Computed values

Calculations on AgNbO<sub>6</sub>W (P-42<sub>1</sub>m) with LDA (remark: doubtful) yield a directionally averaged hole effective mass (harmonic mean) of 3.269 m₀.

Calculations on GaIn<sub>2</sub>N<sub>6</sub>Sc<sub>3</sub> (Pm) with LAK yield a directionally averaged hole effective mass (harmonic mean) of 0.506 m₀.

With r2SCAN, we obtain for Cu<sub>2</sub>Se<sub>2</sub>TeTi (Imm2) (ε<sub>biax</sub> = +1.5% in the (001) plane) a directionally averaged hole effective mass (harmonic mean) of 0.595 m₀, a strain energy E<sub>s</sub> of 1.881 meV/atom and a mean in-plane stress σ<sub>∥</sub> (positive = tensile) of 0.899 GPa.

Calculations on Na8Mo2N4SO3 (P1) (at 5 GPa) with PBEsol (remark: doubtful) yield a directionally averaged hole effective mass (harmonic mean) of 5.197 m₀.

Calculations on InGa5Al2As8 (C2) (at 4.5 GPa) with PBEsol yield a directionally averaged hole effective mass (harmonic mean) of 0.147 m₀.

With TASK, we obtain for BiCsH (C2/m) a directionally averaged hole effective mass (harmonic mean) of 0.635 m₀.

With GLLB-SC, we obtain for zinc telluride (ZnTe) (P6<sub>4</sub>22) (2 GPa) a directionally averaged hole effective mass (harmonic mean) of 0.154 m₀. As measured, ZnTe (F-43m) at ambient pressure has a hole mass of 0.68 m_e.

With PBEsol, we obtain for Cd<sub>3</sub>SSe<sub>6</sub>Zn<sub>4</sub> (Cm) (-0.75% axial strain in the [010] direction) a directionally averaged hole effective mass (harmonic mean) of 0.201 m₀, a strain energy E<sub>s</sub> of 0.321 meV/atom and a uniaxial tensile stress (negative in compression) of -0.469 GPa.